Calculated properties

Compound, Space group, Case, Functional, Remark, Result
SrAu12Al6, "R-3m, #166", -, DFT-r2SCAN, -, zz component of the Sr electric-field-gradient tensor in its principal axis system -6.73 ×10²¹ V/m²; quadrupole asymmetry parameter for strontium 0.00; magnitude of e²qQ/h at the Sr site 49.6 MHz; position of the highest-frequency peak in the strontium NQR spectrum 8.27 MHz; zz component of the Al electric-field-gradient tensor in its principal axis system 1.04 ×10²¹ V/m²; quadrupole asymmetry parameter for aluminum 0.66
ScCo2SiB, "I4mm, #107", -, DFT-r2SCAN, -, mean atoms-in-molecules (AIM) charge on Sc 1.63 e; mean atoms-in-molecules (AIM) charge on Co -0.48 e; mean atoms-in-molecules (AIM) charge on Si 0.08 e; mean atoms-in-molecules (AIM) charge on B -0.74 e
MgIn2Te4, "P-42m, #111", -, r2SCAN+rVV10, -, zz component of the Mg electric-field-gradient tensor in its principal axis system 0.20 ×10²¹ V/m²; quadrupole asymmetry parameter for magnesium 0.00; magnitude of e²qQ/h at the Mg site 0.975 MHz; position of the highest-frequency peak in the magnesium NQR spectrum 0.292 MHz; zz component of the In electric-field-gradient tensor in its principal axis system 1.75 ×10²¹ V/m²; quadrupole asymmetry parameter for indium 0.19
YPd3Au4, "Immm, #71", -, DFT-r2SCAN, -, electron occupation of the 4d subshell per yttrium atom 2.0; E_F-referenced center of mass of the occupied Y 4d partial DOS -3.23 eV; electron occupation of the 4d subshell per palladium atom 9.4; E_F-referenced center of mass of the occupied Pd 4d partial DOS -2.61 eV; electron occupation of the 5d subshell per gold atom 9.7; E_F-referenced center of mass of the occupied Au 5d partial DOS -4.29 eV
TlZnSbF6, "P3, #143", -, DFT-r2SCAN, -, density-of-states mass of conduction electrons 1.3 mₑ; conduction band effective density of states N_c at 300 K 3.9e+19 cm⁻³; energy separation to the next conduction band 1.09 eV; hole effective mass 6.9 mₑ; hole DOS mass m_dh 12 mₑ; VB effective density of states at 300 K 1e+21 cm⁻³
KBeAcF6, P21/m, -, DFT-r2SCAN, -, minimum Be–F interatomic distance 1.55 Å; minimum Ac–F interatomic distance 2.48 Å; minimum K–F interatomic distance 2.73 Å
LaPt2ZnGa, "I-4m2, #119", -, DFT-r2SCAN, -, 450 nm reflectance 43 %; 550 nm reflectance 40 %; 633 nm reflectance 64 %; 650 nm reflectance 66 %
Au6AlBi, "P4/mmm, #123", -, DFT-r2SCAN, elastically unstable, elastic stiffness constant C11 122 GPa; elastic stiffness constant C12 128 GPa; elastic stiffness constant C13 98.8 GPa; elastic stiffness constant C33 140 GPa; elastic stiffness constant C44 26.2 GPa; elastic stiffness constant C66 33.6 GPa
Rb2CrBrCl3, Aea2, -, r2SCAN+U+rVV10, -, minimum Cr–Cl interatomic distance 2.39 Å; minimum Cr–Br interatomic distance 2.61 Å; minimum Rb–Cl interatomic distance 3.32 Å; minimum Rb–Br interatomic distance 3.33 Å
Ca3Au2In4, "C2/m, #12", -, DFT-r2SCAN, -, Im ε_inter at ħω = 0.5 eV 46; Im ε_inter at ħω = 0.75 eV 27; Im ε_inter at ħω = 1 eV 23; Im ε_inter at ħω = 1.25 eV 28; Im ε_inter at ħω = 1.5 eV 27; Im ε_inter at ħω = 2 eV 23
HfCrMn, Pm, -, DFT-r2SCAN, -, electronic density of states N(E_F) with SO coupling 0.64 per eV per atom; atomisation energy per atom including spin-orbit effects 4.30 eV atom⁻¹
Ca3V2Si4O14, "C2/c, #15", -, r2SCAN+U, -, hole effective mass at 2° from the c* axis 46 mₑ
Rb4BiH, "Cmcm, #63", -, DFT-HSE06, -, calculated min. direct gap 1.20 eV; calculated electronic band gap E_g with SOC included 0.83 eV; calculated minimum vertical band gap in the presence of SOC 0.83 eV
Cs2Mg(SeO4)2·6H2O, P21/c, -, DFT-r2SCAN, -, elastic stiffness constant C46 -0.1 GPa
MgMo2O5, "Cmcm, #63", -, DFT-r2SCAN, -, MFA critical temperature T_c 364 K; fastest spin-wave speed 32 km s⁻¹
C12H11NO6, "P-1, #2", -, r2SCAN+rVV10, -, electron occupation of the 2p subshell per carbon atom 2.6; VBM-referenced center of mass of the occupied C 2p partial DOS -4.68 eV; electron occupation of the 1s subshell per hydrogen atom 0.7; VBM-referenced center of mass of the occupied H 1s partial DOS -5.06 eV; electron occupation of the 2p subshell per oxygen atom 4.4; VBM-referenced center of mass of the occupied O 2p partial DOS -3.47 eV
Ba2NbO3N, "Cmcm, #63", -, DFT-r2SCAN, -, B_0 113 GPa
RbSnH3, "Pnma, #62", 119Sn Mössbauer spectrum, DFT-r2SCAN, -, Sn Mössbauer shift δ (w.r.t. CaSnO3 or SnO2) 2.14 mm/s; quadrupole splitting ΔE_Q of Sn 2.00 mm/s; zz component of the Sn electric-field-gradient tensor in its principal axis system -24.1 ×10²¹ V/m²; quadrupole asymmetry parameter for tin 0.07
TbRu2Ge2, "I4/mmm, #139", -, DFT-r2SCAN, -, elastic stiffness constant C11 238 GPa; elastic stiffness constant C12 115 GPa; elastic stiffness constant C13 101 GPa; elastic stiffness constant C33 222 GPa; elastic stiffness constant C44 59.5 GPa; elastic stiffness constant C66 94.1 GPa
Sc6InAs2Te3, "C2/m, #12", -, DFT-r2SCAN, -, Re(ε) at 633 nm 3.9; imaginary dielectric function ε_2(633 nm) 9.4
CeZnAsO, "P4/nmm, #129", -, DFT-r2SCAN, -, electron occupation of the 4s subshell per arsenic atom 1.7; E_F-referenced center of mass of the occupied As 4s partial DOS -11.70 eV; electron occupation of the 4p subshell per arsenic atom 4.4; E_F-referenced center of mass of the occupied As 4p partial DOS -3.52 eV; electron occupation of the 2p subshell per oxygen atom 4.7; E_F-referenced center of mass of the occupied O 2p partial DOS -4.92 eV
orthorhombic La2CoO4, "Cmce, #64", -, DFT-HSE06, -, calculated bandgap 3.3 eV
C28H26N4NiS4, P-1, -, DFT-HSE06, -, calculated bandgap 3.5 eV
NbIrAl, "P-62m, #189", -, DFT-r2SCAN, -, minimum Ir–Al interatomic distance 2.60 Å; minimum Nb–Ir interatomic distance 2.77 Å